When InOF (space group Pmn21) is calculated with r2SCAN+rVV10, the theoretical band gap is 1.87 eV.
In experiments on Tl4SiS4 (phase not stated), the band gap is 2.2 eV. When Tl4SiS4 (space group Cc) is calculated with HSE06, the theoretical least direct gap is 2.68 eV and the theoretical band gap with spin-orbit coupling is 2.20 eV.
In the lab, KIO3 (P1) shows an optical gap of 4.02 eV (single crystal, 298 K, optical absorption edge). When potassium iodate (KIO3) (space group Cm) is calculated with r2SCAN, the theoretical least direct gap is 3.37 eV.
When sodium azanide (NaNH2) (space group Fddd) is calculated with r2SCAN+D3, the theoretical band gap is 2.50 eV.
We ran r2SCAN+rVV10 on TiTa2Mo (space group Fm-3m) and found that its net moment is 0.00 μB/atom.
When Rb3TaO4 (space group Cm) is calculated with r2SCAN+rVV10, the density is 4.69 g/cm³, the energy above competing phases is 15 meV/atom and the cohesive energy is 5.21 eV/atom.
We ran PBEsol on Li2ScBi (space group Fm-3m) (wavelength: 300, thickness: 10) and found that its yellowness b* is 10, its chroma C* is 25, its share of sunlight that a flat surface absorbs is 40 %, its transmittance of daylight through a film 10 nm thick is 54 %, its width of the hyperbolic range of photon energy is 0.00 eV and its contrast of the reflectance between polarisations at 300 nm is 0 points.
We ran r2SCAN on distrontium copper trioxide (Sr2CuO3) (space group Immm) and found that its least plasma energy over polarisations is 0.13 eV, its share of sunlight that a flat surface absorbs is 70 %, its plasmonic quality −ε1/ε2 at 633 nm is 0.00, its reflectance at 633 nm is 34 % and its transmittance of daylight through a film 10 nm thick is 91 %.
When ordered K2Mg0.5Zn0.5O2 (space group I222) is calculated with HSE06, the volume is 16.9 Å³/atom.
When Ga2AlN3 (space group Pmn21) is calculated with HSE06, the energy of formation is -0.86 eV/atom.
We ran r2SCAN+rVV10 on Li4Sr3Ge2As2 (space group Immm) and found that its energy of formation is -0.87 eV/atom.
We ran PBEsol on ordered Ba0.5Sr0.5NbO3 (space group Fm-3m) and found that its volume is 13.2 Å³/atom.
When dimercury oxide (Hg2O) (space group P-1) (temperature: 600, doping: 20) is calculated with scattering in proportion to the density of states in r2SCAN with spin-orbit coupling, the Seebeck coefficient with 10²⁰ electrons per cm³ at 600 K, with scattering in proportion to the density of states is -109 μV/K and the Seebeck coefficient with 10²⁰ holes per cm³ at 600 K, with scattering in proportion to the density of states is 292 μV/K.
We ran PBEsol on LiCaAl (space group Pnma) (wavelength: 350, thickness: 10) and found that its least plasma energy over polarisations is 1.85 eV, its ratio of the second-greatest to the greatest of the three principal plasma energies is 0.95, its reflectance at 350 nm is 59 %, its plasmonic quality −ε1/ε2 at 350 nm is 0.88, its lightness L* is 85 and its redness a* is -2.
We ran r2SCAN+rVV10 on Zr2PI2 (space group P-3m1) and found that its density is 5.83 g/cm³, its energy above competing phases is -49 meV/atom, its cohesive energy is 5.03 eV/atom and its states at Fermi level is 0.23 per eV per atom.
We ran r2SCAN on CoRuP2 (space group Pmn2_1) and found that its net moment is 0.00 μB/atom.